First-principles data

gas-phase dissociative electron attachment e⁻ + GeH2(vinyl) → GeH(vinyl)⁻ + H by r²SCAN-D4//ωB97X-D3(BJ) (remark: not checked against measurements) -> thermodynamic threshold (T = 0 K) 1.27 eV
grain-boundary diffusion of Ir vacancies along the Σ3 (111)[1-10] symmetric tilt boundary of CsCl-type IrAl by GGA-PBEsol (remark: not checked against measurements) -> activation energy for migration along [1-10] 2.01 eV, activation energy for migration along [11-2] 2.01 eV, lowest-direction migration energy relative to bulk -2.57 eV, migration barrier in the easiest direction minus the bulk's, plus the segregation energy -1.49 eV
the reaction Al(CH3)(Cp)* → Al(Cp)* + CH3* on Al-terminated Al3Ta(110) by rev-vdW-DF2 (remark: this method missed its lab check) -> activation energy (E_a) relative to the adsorbed reactant state 0.47 eV
non-crystalline In-Ga oxide of metal composition In:Ga = 1:1, Ga atom (with a share of the trapped electrons; neighbours O at 1.87, 1.88 and 2.03 Å; nearest metal In at 2.68 Å; 3.89 Å from the defect) at interstitial H (charge -1; as a hydroxyl; nearest metals Ga at 2.4 Å, Ga at 2.5 Å, Ga at 2.5 Å, Ga at 2.8 Å and In at 2.9 Å) by r²SCAN (remark: such values missed their lab check; a learned potential made the glass; it may ionize in a larger cell; metals trap two of the electrons, and in HSE06 such forms are almost never as stable as charge +1; includes a lasting rearrangement of the glass; the sign means little, as η is near 1) -> C_Q (e²qQ/h) of ⁷¹Ga -23.5 MHz, EFG asymmetry parameter η 0.94
alpha-quartz silicon(IV) oxide [P3_221], point defect Sc_Si, charge 0, spin 1/2, about C1 symmetry, nucleus: Si with 4 O at 1.59 to 1.67 Å, 1.67 Å from the atom with the most spin by DD-PBE0 on HSE06 geometries (remark: HSE06, which gave the structure, may spread the hole too far; the isotropic part lacks core polarization) -> isotropic HFCC of ²⁹Si 36.4 MHz, anisotropic ²⁹Si hyperfine constant b (A∥ = a + 2b) -0.89 MHz
monolayer WS2, etch step ClF3(g) → ClF2 (near the surface, with no covalent bond to it) + F (on 1 S), where the ClF2 is held as an anion (ClF3 breaking its Cl-F bond), 1.39 nm² cell by HSE06-D3(BJ)//r²SCAN+rVV10 (remark: not checked against measurements) -> adsorption energy ΔE_ads of the unreacted species (more negative = more strongly bound) -0.33 eV, ΔE_rxn from isolated reactants to product -0.25 eV
non-crystalline In–Ga–Zn oxide with [In]:[Ga]:[Zn] = 1:3:6, Ga atom (bonded to 4 O; 3.49 Å from the defect) at an O vacancy holding one H (charge +1; as H on metal; the missing O was bonded to 2 Ga and 2 Zn; nearest metals Ga at 1.8 Å, Ga at 2.3 Å, Zn at 2.3 Å, Zn at 2.5 Å and Zn at 3.2 Å) by HSE06 on r²SCAN geometries (remark: such values missed their lab check; a learned potential made the glass) -> C_Q (e²qQ/h) of ⁷¹Ga -17.2 MHz
wurtzite AlN co-doped with Mg (16.7% of cation sites) and Si (16.7% of cation sites), stress-free, one quasi-random Al32Mg8Si8N48 cell, uniform polarization reversal through the layered hexagonal structure by GGA-PBEsol (remark: the same calculation in r2SCAN+rVV10 missed its lab check; real films switch at far lower fields) -> intrinsic coercive field for forward switching, from the steepest slope of the energy path 28.6 MV/cm, homogeneous-switching coercive field from the path's steepest slope, backward 29.0 MV/cm
reaction AlCpCl2* → AlCl2* + (Cp)* on Al-terminated γ-TiAl(110) by optB88-vdW//rev-vdW-DF2 (remark: the same calculation in rev-vdW-DF2 missed its lab check) -> activation energy (E_a) relative to the adsorbed reactant state 0.39 eV, E_TS relative to the gas-phase reactant -1.66 eV
non-crystalline Ga-Zn oxide of metal composition Ga:Zn = 2:1, O atom (bonded to 2 Ga and 1 Zn at 1.83 to 1.93 Å), defect-free, quenched sample 2 by HSE06 on r²SCAN geometries (remark: such values missed their lab check; a learned potential made the glass) -> nuclear quadrupole coupling constant C_Q of ¹⁷O 4.70 MHz
an isolated pair of neutral Si and Bi atoms, lowest electronic state found, relative to the separate atoms by scalar-relativistic PBE0 (remark: not checked against measurements; lacks spin-orbit coupling, which matters here) -> pair interaction energy at an interatomic distance of 1.6 Å 10.66 eV, pair interaction energy at an interatomic distance of 1.8 Å 2.641 eV, pair interaction energy at an interatomic distance of 2 Å -0.922 eV, pair interaction energy at an interatomic distance of 2.2 Å -2.188 eV
N on O's site near the interface of amorphous SiO2 on amorphous InGaZnO4 (model 2), 3.5 Å into the amorphous InGaZnO4 from interface 1 by HISS (remark: one site in one model; a metastable level in HSE06; the same calculation in HSE06 missed its lab check) -> +1/0 trap level above the valence band edge of amorphous InGaZnO4 1.76 eV, 0/-1 trap level above the valence band edge of amorphous InGaZnO4 1.59 eV
Al8Mo3 [C2/m] by RPBE + Boltzmann transport (remark: the same calculation in r2SCAN missed its lab check; it has a gap in HSE06, so may be no metal) -> mean free path λ = ρλ/ρ_ph at 295 K, xx component along a 18.3 nm, electron mean free path at 295 K, as ρλ over the phonon-limited resistivity, yy, along b 16.7 nm, zz electron mean free path at 295 K, as ρλ over the phonon-limited resistivity 21.1 nm, λ_xx, current-weighted, at 295 K, along a 27.8 nm, current-weighted electron mean free path at 295 K, yy, along b 26.9 nm, current-weighted mean free path λ_zz at 295 K 31.8 nm
amorphous Si42C10O64 cell representing H-free SiOC with 9 at.% C, reaction Si-C + H2 → Si-H + H-C of one molecule with one Si-C bond, at the bond with the lowest transition state found by r²SCAN+rVV10 (remark: barely checked against measurements; the glass is a bond-switching model; probably about 0.2 eV too low, to judge by coupled cluster on molecules) -> barrier to reaction from the molecule's energetically most favourable state beside the bond 1.56 eV
(0001) face of beta-Si3N4 bearing 6.0 fluorine atoms and 6.0 NH per square nanometer, ligand transfer F* + Sn(acac)2 → acac* + SnF(acac), which hands acac to a top Si atom (originally bonded to 3 N and 1 F), 1.50 nm² cell by ωB97M-V//r²SCAN+rVV10 (remark: not checked against measurements; the product has a lower form) -> reaction energy from the separated reactants to the separated products 0.68 eV, ΔE_des of the gaseous product 1.16 eV
clean ruthenium (0001) surface, tetrakis(dimethylamido)hafnium adsorbed on a full inhibitor layer of benzenethiol (bound by PhSH → C6H5* + S* + ½ H2; 1.9 per nm²), 1.57 nm² cell, gas at 10 Pa by transition-state theory on rev-vdW-DF2//r²SCAN+rVV10 (remark: not checked against measurements; with estimated vibrations) -> log10 of the equilibrium fractional coverage by the intact molecule at 250 °C, ignoring reactions -8.9
O-site vacancy in amorphous quaternary In–Ga–Zn–O, In:Ga:Zn = 3:1:2, mean over O sites bonded to 2 In + 2 Zn by r²SCAN (remark: a learned potential made the glass; not checked against measurements) -> E − ⟨E⟩ over O sites at q = +2 0.01 eV
anion dissociation (TeO2Cl2⁻ → TeO2Cl + Cl⁻, gas phase) by ωB97M-V//ωB97X-D3(BJ) (remark: not checked against measurements) -> ΔE_diss(0 K) 2.13 eV
rock-salt tantalum(IV) carbide, point defect Ga_Ta by RPBE (remark: not checked against measurements) -> diagonal component of the isotropic elastic dipole tensor, P_11 = P_22 = P_33 (positive for lattice expansion) -0.8 eV
gas-phase reaction Cr(C6H6)(CO)3 → Cr(C6H6)(CO)2 + CO by ωB97M(2)//PBE0-D3(BJ) (remark: this method missed its lab check; a ground state's spin is unsure) -> BDE at 298 K 257.4 kJ/mol
Ca-substituted perovskite SrTiO3 (4 Ca on Sr sites per 8 formula units), one quasi-random cell, (001) film at +2% biaxial strain, space group Pm, pseudocubic axes a ≤ b by GGA-PBEsol (remark: the same calculation in r2SCAN+rVV10 missed its lab check; the perovskite cell's tilts and polarity may come from its cation order; for one orientation of the dopants; the cell is polar, so this may be a frozen ferroelectric's response; r2SCAN+rVV10 missed a lab check of how strain shifts anatase's soft mode; omits the quantum motion that keeps real SrTiO3 non-polar) -> soft-mode frequency along the a axis 162 cm-1, frequency of the b-polarised soft phonon 70 cm-1, soft-mode frequency ω_s in the c direction 103 cm-1, relative weight of the soft mode in the phonon part of the permittivity (E ∥ a) 0.16, relative weight of the soft mode in the phonon part of the permittivity (E ∥ b) 0.41, relative weight of the soft mode in the phonon part of the permittivity (E ∥ c) 0.21
zinc-blende indium monophosphide [F-43m], point defect Ag_In, charge -2, no free-carrier scattering, 1e20 defects/cm³ by r²SCAN + T-matrix and Boltzmann transport (remark: this method missed its lab check on dopants that give free carriers; the defect's scattering is probably a little low; the change in the bonds probably reaches beyond the atoms calculated) -> κ_ph at T = 200 K 43.6 W/m-K, κ_ph at T = 400 K 23.7 W/m-K, κ_ph at T = 600 K 15.9 W/m-K
otherwise H-covered Si(001)-2×1, with one Ge atom in the nearest like top site that isn't bonded to the site, reaction Si2H6(g) → SiH3* + SiH3* (dissociative adsorption) at the two atoms of one dimer (bare Si and bare Si), 2.36 nm² cell by rev-vdW-DF2//r²SCAN+rVV10 (remark: not checked against measurements) -> E_ads of the unreacted molecule (negative = bound) -0.42 eV, energy of reaction, from isolated reactants to product -2.50 eV
MoO(N(CH3)2) adsorbed on the Mo(321) surface by optB88-vdW//rev-vdW-DF2 (remark: the same calculation in rev-vdW-DF2 missed its lab check) -> reaction energy of formation from solid molybdenum and the gases CH4, NH3, H2O and H2 -1.14 eV